CeNi (Fd-3m), no spin
functional: DFT (r2SCAN)
heat of formation: -0.39 eV atom⁻¹
experiment: CeNi (Cmcm): formation enthalpy -60.6 kJ/mol, or -0.314 eV/atom (298 K, high temperature calorimetry)

CIrMn3 (No. 221)
functional: DFT (r2SCAN)
shear modulus μ: 105 GPa
modulus of elasticity in tension: 259 GPa

Mn3Pd (No. 194)
functional: DFT (r2SCAN)
heat of formation: -0.25 eV atom⁻¹

IrMnNiScY (No. 9)
functional: DFT (r2SCAN)
heat of formation: -0.56 eV atom⁻¹

O6Re2Ru(310) surface (No. 60)
functional: DFT (r2SCAN)
surface energy per unit area: 1.60 J m⁻²

tetragonal H2Zr
functional: DFT (r2SCAN)
density ρ: 5.64 g/cm³
decomposition energy (negative if stable): -58 meV atom⁻¹
cohesive energy per atom: 4.09 eV atom⁻¹
Fermi-level density of states: 0.18 per eV per atom
experiment: density 5.6 g/cm³ (298 K), cohesive energy 4.19 eV per atom

BaCu4N2 (No. 2)
functional: DFT (r2SCAN)
largest local moment: 0.22 μB
Js: 0.00 T
magnitude of the spin polarization at the Fermi level: 0.00 %
energy by which FM order is favored over the best competing order: -22 meV per magnetic atom

MgSe3V2 (No. 187)
functional: r²SCAN+rVV10
heat of formation: -1.18 eV atom⁻¹

anticotunnite Li2O
functional: DFT (r2SCAN)
shear modulus μ: 51 GPa
modulus of elasticity in tension: 126 GPa
experiment: Li2O (Fm-3m): Young's modulus 140 GPa (ceramic)

Al5CaP3 (No. 6)
functional: DFT (r2SCAN)
density ρ: 2.30 g/cm³
decomposition energy (negative if stable): 257 meV atom⁻¹
cohesive energy per atom: 3.77 eV atom⁻¹
Fermi-level density of states: 0.10 per eV per atom

NiO4PtZn (No. 74)
functional: r²SCAN+U
largest local moment: 1.69 μB
Js: 0.00 T
energy by which FM order is favored over the best competing order: -4 meV per magnetic atom

Li6MnO4 (No. 62)
functional: r²SCAN+U
density ρ: 2.63 g/cm³
decomposition energy (negative if stable): 31 meV atom⁻¹